First-principles data

Cr3NiP2 [Pmc21]; r²SCAN; magnetic moment 0.23 μB per atom
Mn3Cu4Ge2 [P-62m]; r²SCAN; magnetic moment 1.19 μB per atom